Computed values

CaGaF5 [Immm] was studied in r²SCAN, where its formation energy equals -3.5 eV per atom.
TlSr2BiO5 [Immm] was studied in r²SCAN, where its formation energy equals -1.9 eV per atom.
YFeSi [Pnma] was studied in r²SCAN, where its formation energy equals -0.4 eV per atom.
Cs3RbNa2BiAs [P3m1] was studied in r²SCAN+D3(BJ) (remark: doubtful: it includes the strain energy of another functional's geometry), where its formation energy equals -0.5 eV per atom.
WRu3CoSi5 [P4mm] was studied in HSE, where its formation energy equals -0.4 eV per atom.
Within DFT-LDA, CaTa2O6 [P4/mmm] (remark: doubtful: it includes the strain energy of another functional's geometry) is found to have a formation energy of -3.4 eV per atom.
Within MS0, YCrRh6 [P4/mmm] is found to have a formation energy of -0.2 eV per atom.
Within GGA-PBEsol, Ti4CoCu3 [Pmm2] is found to have a formation energy of -0.1 eV per atom.
InAl5SbAs5 [Pmm2] was studied in HSE, where its formation energy equals -0.5 eV per atom.
Within rVV10, CIN [R3m] is found to have a formation energy of 0.3 eV per atom. Experiment gives it a formation enthalpy of 166.2 kJ/mol (298 K).
Within r²SCAN, Sr2AgBi [P4/mmm] (started as P4/mmm (form 1)) is found to have a formation energy of -0.6 eV per atom.
Pt3Ag5 [Cmmm] was studied in DFT-LDA (remark: doubtful: it includes the strain energy of another functional's geometry), where its formation energy equals 0.1 eV per atom.
Within SevenNet-l3i5 (machine-learned potential), Ru2MoCrN4 [P-6m2] is found to have a formation energy of 0.0 eV per atom.
Within r²SCAN, K2Ti2O5 [C2/m] is found to have a formation energy of -2.9 eV per atom.
Within TM, La2PdNiBi2 [P-6m2] is found to have a formation energy of -0.8 eV per atom.
Rh3P2 [P-4m2] was studied in optB86b-vdW (remark: doubtful: it includes the strain energy of another functional's geometry), where its formation energy equals -0.7 eV per atom.
Within MACE-MPA-0 (machine-learned potential), Ga2Al2B3N7 [R3m] is found to have a formation energy of -0.7 eV per atom.
Within r²SCAN, HfSi [P63/mmc] is found to have a formation energy of -0.2 eV per atom. Experiment gives HfSi (Pnma) a formation enthalpy of -0.737 eV/atom (298 K).
Within optB88-vdW, La2Sb2O4I3Br [I4mm] is found to have a formation energy of -2.2 eV per atom.
Rh5GaAs [P4/mmm] was studied in GGA-PBEsol, where its formation energy equals -0.3 eV per atom.
Cu5Ag5Sn2 [Pmmm] was studied in SevenNet-0 (machine-learned potential), where its formation energy equals 0.0 eV per atom.
Within GGA-PBEsol, Ag2BiAlSe4 [C2/m] is found to have a formation energy of -0.4 eV per atom.
Within r²SCAN, Na2AgBi3ZrS8 [C2/m] is found to have a formation energy of -0.9 eV per atom.
Li2NbO3 [Immm] was studied in RPA@r²SCAN, where its formation energy equals -2.5 eV per atom.